ScNi6Al6 (Immm) / DFT-r2SCAN / elastic shear modulus 90.0 GPa / Young's modulus 227 GPa / lateral contraction ratio ν 0.26 / ρ_calc 5.51 g/cm³ / bulk modulus −V(∂P/∂V) 157 GPa / universal elastic anisotropy (AU) 0.44
La5CuZn4 (P4/mmm) / DFT-r2SCAN / elastic shear modulus 24.9 GPa / Young's modulus 64.3 GPa / lateral contraction ratio ν 0.29 / ρ_calc 6.51 g/cm³ / bulk modulus −V(∂P/∂V) 50.7 GPa / universal elastic anisotropy (AU) 0.51
In7Sc (No. 225) / DFT-r2SCAN / elastic shear modulus 7.1 GPa / Young's modulus 20.3 GPa / lateral contraction ratio ν 0.43 / ρ_calc 7.15 g/cm³ / bulk modulus −V(∂P/∂V) 52.0 GPa / universal elastic anisotropy (AU) 0.54
TiV2W5 (No. 139) / DFT-r2SCAN / elastic shear modulus 68.3 GPa / Young's modulus 188 GPa / lateral contraction ratio ν 0.38 / ρ_calc 14.7 g/cm³ / bulk modulus −V(∂P/∂V) 258 GPa / universal elastic anisotropy (AU) 0.27
Ag2FePd4 (No. 166) / DFT-r2SCAN / elastic shear modulus 51.1 GPa / Young's modulus 138 GPa / lateral contraction ratio ν 0.35 / ρ_calc 10.9 g/cm³ / bulk modulus −V(∂P/∂V) 153 GPa / universal elastic anisotropy (AU) 1.1
CaCo4Ga2Y2 (No. 12) / DFT-r2SCAN / elastic shear modulus 36.6 GPa / Young's modulus 96.0 GPa / lateral contraction ratio ν 0.31 / ρ_calc 5.91 g/cm³ / bulk modulus −V(∂P/∂V) 83.6 GPa / universal elastic anisotropy (AU) 1.7
C2H9NO6P2 (No. 2) / r²SCAN+rVV10 / elastic shear modulus 10.7 GPa / Young's modulus 28.3 GPa / lateral contraction ratio ν 0.32 / ρ_calc 1.96 g/cm³ / bulk modulus −V(∂P/∂V) 25.9 GPa / universal elastic anisotropy (AU) 2.5
As3Ca2Ni4Pd (No. 115) / DFT-r2SCAN / elastic shear modulus 35.0 GPa / Young's modulus 95.4 GPa / lateral contraction ratio ν 0.36 / ρ_calc 6.68 g/cm³ / bulk modulus −V(∂P/∂V) 115 GPa / universal elastic anisotropy (AU) 0.53
AgCaTe3Y (No. 11) / r²SCAN+rVV10 / elastic shear modulus 18.8 GPa / Young's modulus 49.1 GPa / lateral contraction ratio ν 0.30 / ρ_calc 5.77 g/cm³ / bulk modulus −V(∂P/∂V) 40.7 GPa / universal elastic anisotropy (AU) 1.3
Ga3IrSr2 (No. 194) / DFT-r2SCAN / elastic shear modulus 44.2 GPa / Young's modulus 108 GPa / lateral contraction ratio ν 0.22 / ρ_calc 7.53 g/cm³ / bulk modulus −V(∂P/∂V) 59.8 GPa / universal elastic anisotropy (AU) 0.47
Ba2AgAu (Pmc21) / DFT-r2SCAN / elastic shear modulus 13.0 GPa / Young's modulus 33.9 GPa / lateral contraction ratio ν 0.30 / ρ_calc 6.93 g/cm³ / bulk modulus −V(∂P/∂V) 28.8 GPa / universal elastic anisotropy (AU) 0.18
Au4Th3 (No. 148) / DFT-r2SCAN / elastic shear modulus 20.6 GPa / Young's modulus 58.1 GPa / lateral contraction ratio ν 0.41 / ρ_calc 14.3 g/cm³ / bulk modulus −V(∂P/∂V) 108 GPa / universal elastic anisotropy (AU) 0.26